compound  space group  functional  result
SrNiRuP2  I-4m2  HSE06  theoretical electronic band gap 0.00 eV
strontium copper scandium selenide (SrCuScSe3)  Cmcm  r²SCAN  single-crystal elastic constant C44 8.5 GPa; single-crystal elastic constant C55 33.9 GPa; single-crystal elastic constant C66 43.7 GPa